Computed values

crystal	space group	functional	remark	E_f [eV/atom]
Mg2Cu4SiGeS6Se2	Cm	optB88-vdW	doubtful: it includes the strain energy of another functional's geometry	-0.71
orthorhombic BaSnO2	Pmmn	MS0	-	-2.07
monoclinic Pd2NiAu3Sn6	C2/m	HSE06 hybrid DFT	doubtful: it includes the strain energy of another functional's geometry	-0.34
orthorhombic SrPb4Se2S3	Immm	PET-OMat-S (machine-learned potential)	-	-0.86
GaAl3As2Sb2	Pm	MS2	-	-0.35
monoclinic ordered Hf1.5Zr1.5Ir2Cu	C2/m	SCAN+rVV10	doubtful: it includes the strain energy of another functional's geometry	-0.80
tetragonal MgLaY	I4mm	DFT (PBEsol)	-	-0.03
orthorhombic MoPt2SiGe2	Pmc2_1	HSE06 hybrid DFT	doubtful: it includes the strain energy of another functional's geometry	-0.58
orthorhombic TiSi2C3	Imm2	DFT (PBEsol)	-	-0.10
orthorhombic SrMgAgAl2	Imm2	PET-OMat-S (machine-learned potential)	-	-0.23
orthorhombic Co4Pt3Ni	Immm	MACE-MPA-0 (machine-learned potential)	-	-0.08
cubic RuPtP	F-43m	HSE06 hybrid DFT	doubtful: it includes the strain energy of another functional's geometry	-0.65
monoclinic ordered WSe0.5Te1.5	Pm	DFT-LDA	doubtful: it includes the strain energy of another functional's geometry	-0.21
monoclinic Sr2ZnNBi	P2_1/m	vdW-DF-cx	doubtful: it includes the strain energy of another functional's geometry	-0.88
orthorhombic Ta6NbWC4N4	Fmm2	N12	doubtful: it includes the strain energy of another functional's geometry	-0.65
monoclinic Pt2GeSi2	P2_1/m	r2SCAN-L	doubtful: it includes the strain energy of another functional's geometry	-0.35